Calculated properties

* (100) face of Cu₂O with 5.6 bridging OH groups per square nanometer, as a model of natively oxidized copper, against amorphous SiO₂ with 4.1 OH groups per square nanometer, initial uptake of trichloro(cyclopentadienyl)hafnium with no inhibitor, precursor at 10 Pa: transition-state theory on r²SCAN+rVV10 (no better than guessing on published processes) (remark: this method missed its lab check on sticking probabilities; first steps on ideal surfaces, not a film's selectivity; one patch of a glass that a learned potential made; the slab has a lower form; this approach missed its lab check on selectivity; uptake on SiO2 may be too low) log₁₀ of the uptake-rate ratio of oxidized Cu to SiO₂ at 150 °C 1.2, log₁₀ of the uptake-rate ratio of oxidized Cu to SiO₂ at 250 °C 2.2, log₁₀ of the uptake-rate ratio of oxidized Cu to SiO₂ at 350 °C 2.6